First-principles data

Task: estimate the ωB97M-V//ωB97X-D3(BJ) result for the gas-phase dissociative ionization e⁻ + Nb(SiMe3)F4 → Nb(SiMe3)F3 + F⁺ + 2 e⁻ (remark: not checked against measurements).
Answer: thermochemical threshold at 0 K 22.77 eV

Q: What does PBE0-D3(BJ)//ωB97X-D3(BJ) give for the gas-phase ion-pair formation e⁻ + TeCl(NMe2) → TeCl⁻ + NMe2⁺ (rearranged) + e⁻ (remark: not checked against measurements)?
A: The thermochemical threshold at 0 K is 5.53 eV.

Q: What does ωB97M-V//ωB97X-D3(BJ) give for the gas-phase dissociative ionization e⁻ + Nb(O)HEt2 → Nb(O)HEt⁺ + C2H5 + 2 e⁻ (remark: not checked against measurements)?
A: The thermochemical threshold at 0 K is 9.96 eV.

Task: estimate the r²SCAN-D4//ωB97X-D3(BJ) result for the gas-phase dissociative electron attachment e⁻ + VCl3(NHtBu) → VCl2(NHtBu) + Cl⁻ (remark: not checked against measurements).
Answer: thermochemical threshold at 0 K 0.18 eV

Task: estimate the B2GP-PLYP-D3(BJ)//ωB97X-D3(BJ) result for the gas-phase dissociative ionization e⁻ + Nb(NMe2) → Nb + NMe2⁺ (rearranged) + 2 e⁻ (remark: not checked against measurements).
Answer: thermochemical threshold at 0 K 9.32 eV

Task: estimate the ωB97M-V//ωB97X-D3(BJ) result for the gas-phase dissociative electron attachment e⁻ + InMe2(iPr-amd) → InMe(iPr-amd)⁻ + CH3 (iPr-amd: N,N'-diisopropylacetamidinato) (remark: not checked against measurements).
Answer: thermochemical threshold at 0 K 1.58 eV

Q: What does ωB97M-V//ωB97X-D3(BJ) give for the gas-phase dissociative ionization e⁻ + MnCp(C2Me2)(CO) → MnCp(CO)⁺ + MeC≡CMe + 2 e⁻ (C2Me2: 2-butyne) (remark: not checked against measurements; a ground state's spin is unsure)?
A: The thermochemical threshold at 0 K is 7.05 eV.

Task: estimate the PBE0-D3(BJ)//ωB97X-D3(BJ) result for the gas-phase dissociative ionization e⁻ + Sn(hmds)(OH) → Sn(hmds) + OH⁺ + 2 e⁻ (hmds: bis(trimethylsilyl)amido) (remark: not checked against measurements).
Answer: thermochemical threshold at 0 K 16.82 eV

Q: What does CCSD(T)//ωB97X-D3(BJ) give for the gas-phase dissociative electron attachment e⁻ + Sc(tBu)Cl2 → Sc(tBu)Cl⁻ (rearranged) + Cl (remark: not checked against measurements; spin-contaminated)?
A: The thermochemical threshold at 0 K is 4.39 eV.

Task: estimate the CCSD(T)//ωB97X-D3(BJ) result for the gas-phase dissociative ionization e⁻ + ScH(iPr)2 → Sc(iPr)2 + H⁺ + 2 e⁻ (remark: not checked against measurements).
Answer: thermochemical threshold at 0 K 16.91 eV

Task: estimate the r²SCAN-D4//ωB97X-D3(BJ) result for the gas-phase dissociative ionization e⁻ + Ni(OH)(hfac) → Ni(OH)⁺ + hfac + 2 e⁻ (hfac: hexafluoroacetylacetonato) (remark: not checked against measurements).
Answer: thermochemical threshold at 0 K 12.92 eV

Task: estimate the ωB97M-V//ωB97X-D3(BJ) result for the gas-phase dissociative ionization e⁻ + NiF(iPr-amd) → NiF⁺ + iPr-amd + 2 e⁻ (iPr-amd: N,N'-diisopropylacetamidinato) (remark: not checked against measurements).
Answer: thermochemical threshold at 0 K 13.07 eV